First-principles data

formula & space group & system & method & computed E_g^dir [eV] \\
\hline
Pb2ZrHfO6 & P4mm & - & HSEsol & 3.622 \\
Ga3AlPAs3 & P3m1 & - & HSE12s & 1.718 \\
pentafluorophenylsilver & Cmcm, orthorhombic & - & r2SCAN meta-GGA & 3.747 \\
C₇H₆N₂ & P2₁, monoclinic & pressurized to 1.5 GPa & sX-LDA & 4.022 \\
Li₄HF₃ & Pm3̄m, cubic & +1.5% strain applied along the [111] axis & WC & 6.717 \\
Na2AuGaF6 & C2/m & on the lattice of Ag2AuGaF6 & r2SCAN meta-GGA & 3.473 \\
sodium copper chloride Na₄CuCl₅ & R3m, rhombohedral & - & HSE06 hybrid DFT & 3.116 \\
Sr₂CdO₂I₂ & C2/m, monoclinic & at the lattice parameters of Sr₂ZnO₂I₂ & RS-DDH & 5.022 \\